Computed values

With PET-OMAD, anharmonic (SCPH), static frequency at 300 K, on a structure that the potential relaxed and DFT didn't, we obtain for B8 aluminum phosphide (temperature: 300) a static frequency of the lowest Γ-point optical phonon at 300 K from SCPH with a machine-learned potential of 179 cm^-1. Calculations on Sc2Se2S (space group C2/m) (temperature: 300) with PET-OMAD, anharmonic (SCPH), static frequency at 300 K, on a structure that the potential relaxed and DFT didn't yield a static frequency of the lowest Γ-point optical phonon at 300 K from SCPH with a machine-learned potential of 95 cm^-1. Calculations on Ba$_2$S$_2$Se$_2$Si (space group #11) (temperature: 300) with PET-OMAD, anharmonic (SCPH), static frequency at 300 K, on a structure that the potential relaxed and DFT didn't yield a static frequency of the lowest Γ-point optical phonon at 300 K from SCPH with a machine-learned potential of 46 cm^-1.